We ran optB86b-vdW on Pb3Sn3S2Se4 (space group P-3m1) (remark: doubtful: it includes the strain energy of another functional's geometry) and found that its heat of formation is -0.57 eV atom⁻¹.
We ran r²SCAN+D3(BJ) on a neutral In monovacancy (VIn) in NbAgIn2 (space group P4/mmm) (32-atom cell, from the pure elements) and found that its ΔEf is 1.74 eV.
When famatinite Cu3SbS4 (space group I-42m) is calculated with hybrid DFT (HSE06), the DOS within ~0.4 eV of EF is 0.039 states/eV per atom.
We ran DFT (PBEsol) on Ca2Pt7CuP3 (space group I-4m2) and found that its DOS within ~0.4 eV of EF is 0.440 states/eV per atom.
When gadolinium monobismuthide(0 0 1) (space group Fm-3m) (12.6 Å film) is calculated with hybrid DFT (HSE06), the vacuum work function is 4.00 eV.
We ran MS-B86bl on a neutral Ta-on-Al antisite (next to 8 Al, 3 Mo and 1 Ta) in TaNbMoAl9 (space group Cm) (36-atom cell, from the pure elements) (remark: doubtful: it includes the strain energy of another functional's geometry) and found that its ΔEf is 1.71 eV.
When FeCoNi2(11-20) (space group P-3m1) (4.9 Å film) is calculated with r²SCAN+rVV10, the DOS within ~0.2 eV of EF is 0.947 states/eV per atom, the spin polarization near the Fermi level is -66.83 % and the largest atomic spin magnetic moment is 3.281 Bohr magnetons.
When As on the Si site (AsSi) in Sc3SiC (space group Pm-3m) (1 in 7) is calculated with PET-OMat-S (machine-learned potential), the energy of substitution is -0.48 eV.
We ran DFT (r2SCAN) on trirutile nickel tantalate(1 0 0) (4.7 Å film) and found that its ionization energy is 7.27 eV.
We ran SOGGA on the (110) surface of Ti2Nb2CN3 (space group P4/mmm) (8.6 Å film) and found that its vacuum work function is 3.13 eV.
We ran DFT (PBEsol) on CsKLiAlH6 (space group F-43m) and found that its bulk modulus B0 is 30 GPa.
When BaZnIn(0 1 0) (space group C2/m) (5.0 Å film) is calculated with DFT (r2SCAN), the vacuum work function is 2.65 eV.
We ran rMS-RPBEl on Mg14NiSn (space group P-6m2) and found that its DOS within ~0.4 eV of EF is 0.362 states/eV per atom.
When a neutral Au monovacancy (VAu) (next to 5 In and 1 Sb) in Au4In3Sb (space group I4/mmm) (32-atom cell) is calculated with HSEsol (remark: doubtful), the DOS within ~0.4 eV of EF is 0.301 states/eV per atom.
When P on the N site (PN) (site 3 of 4) in ordered Sc0.125In0.125Al0.75N (space group C2/m) (12.5% P) is calculated with DFT-LDA, the computed electronic gap between occupied and empty levels is 0.000 eV.
When MgRh2Ni (space group I-4m2) is calculated with SevenNet-l3i5 (machine-learned potential), the lowest zone-center optical phonon frequency (negative if imaginary) is 104.8 cm^-1.
We ran hybrid DFT (HSE06) on Mn3Sn(10-10) (space group P63/mmc) (9.3 Å film) (remark: doubtful: it includes the strain energy of another functional's geometry) and found that its surface energy is 0.91 J m⁻².
We ran DFT (PBEsol) on CsPrS2 (space group R-3m) and found that its average vF is 0.463 10⁵ m/s, its spin polarization near the Fermi level is 100 % and its largest atomic spin magnetic moment is 1.983 Bohr magnetons.
When Cu on the Ni site (CuNi) (site 1 of 4) in Co2PtNi9 (space group P4/mmm) (5.56% Cu) is calculated with DFT (PBEsol), the DOS within ~0.4 eV of EF is 1.384 states/eV per atom, the spin polarization near the Fermi level is -62.73 %, the total magnetic moment per cell is 17.81 Bohr magnetons and the largest atomic spin magnetic moment is 1.742 Bohr magnetons.
When CrNbCN(11-20) (space group R3m) (4.6 Å film) is calculated with hybrid DFT (HSE06) (remark: doubtful: it includes the strain energy of another functional's geometry), the surface energy is 3.59 J m⁻².
When Sb on the Ta site (SbTa) in TaNb2MoS8 (space group P-6m2) (1 in 4) is calculated with DFT-LDA (remark: doubtful), the total magnetic moment per cell is 0.003 Bohr magnetons.
When Sb on the S site (SbS) (site 2 of 3) in copper(I) tetrathiophosphate (space group Pmn21) (3.12% Sb) is calculated with DFT (r2SCAN), the total magnetic moment per cell is 1 Bohr magnetons and the largest atomic spin magnetic moment is 0.166 Bohr magnetons.
When Hf on the Zn site (HfZn) in zinc telluride (space group F-43m) (1 in 16) is calculated with DFT (PBEsol) (remark: doubtful: the moment doesn't fit the electron count, so bands are partly filled on this k-mesh), the total magnetic moment per cell is 1.75 Bohr magnetons and the largest atomic spin magnetic moment is 0.793 Bohr magnetons.
We ran DFT (PBEsol) on Rb2NaIrCl6(11-20) (space group P-3m1) (10.5 Å film) and found that its ionization energy is 5.24 eV.
When rhombohedral elemental antimony (space group R-3m) is calculated with DFT (PBEsol) (remark: doubtful), the DOS within ~0.4 eV of EF is 0.244 states/eV per atom.
We ran DFT (PBEsol) on Fe5Pt4Pd(1 1 0) (space group P4/mmm) (5.7 Å film) and found that its surface energy is 2.47 J m⁻².
When Ga on the Ti site (GaTi) in NiAs-type titanium(II) selenide (1 in 18) is calculated with DFT (r2SCAN), the a is 3.481 angstrom, the c-axis length is 6.704 angstrom, the ⟨d⟩ from the doped site to its 6 NNs is 2.679 angstrom and the relative change in mean atomic volume is 2.511 %.
When Co5Pd(1 1 0) (space group P4/mmm) (7.2 Å film) is calculated with AM05, the vacuum work function is 4.50 eV.
We ran SevenNet-l3i5 (machine-learned potential) on BaSnSO2 (space group P4/mmm) and found that its volume is 18.5 Å³/atom.
We ran rVV10 on a two-dimensional crystal of thallium(III) oxychloride (space group Pmmn) (1 layer) and found that its ionization energy is 7.66 eV.
When HfNb2Mo (space group P4/mmm) is calculated with DFT (r2SCAN), the DOS within ~0.4 eV of EF is 1.116 states/eV per atom.
We ran DFT (r2SCAN) on Cu2CdGeS3Te(0 1 0) (space group Cm) (15.8 Å film) and found that its ionization energy is 5.53 eV.